Formula, Space group, System, Functional, Result
intermetallic ReAl12, "Im-3, #204", r2SCAN structure, r2SCAN, Sharvin conductance per unit area through the (001) plane 0.305 ×10¹⁵ S/m²; Sharvin conductance per unit area through the (110) plane 0.322 ×10¹⁵ S/m²; Sharvin conductance per unit area through the (111) plane 0.320 ×10¹⁵ S/m²
YAlGe, Cmcm, "r2SCAN structure, axes a < c < b", r²SCAN with spin–orbit coupling, Sharvin conductance per unit area through the (111) plane 0.398 ×10¹⁵ S/m²
intermetallic YPdTl, "P-62m, #189", r2SCAN structure, HSE06, Sharvin conductance per unit area through the (0001) plane 0.525 ×10¹⁵ S/m²; Sharvin conductance per unit area through the (10-10) plane 0.239 ×10¹⁵ S/m²; Sharvin conductance per unit area through the (11-20) plane 0.240 ×10¹⁵ S/m²; Sharvin conductance per unit area through the (10-11) plane 0.503 ×10¹⁵ S/m²
cobalt diantimonide (CoSb2), "Pnnm, #58", "r2SCAN structure, axes c < a < b", r2SCAN, Sharvin conductance per unit area through the (001) plane 0.442 ×10¹⁵ S/m²; Sharvin conductance per unit area through the (100) plane 0.190 ×10¹⁵ S/m²; Sharvin conductance per unit area through the (010) plane 0.194 ×10¹⁵ S/m²; Sharvin conductance per unit area through the (110) plane 0.194 ×10¹⁵ S/m²; Sharvin conductance per unit area through the (101) plane 0.393 ×10¹⁵ S/m²; Sharvin conductance per unit area through the (011) plane 0.396 ×10¹⁵ S/m²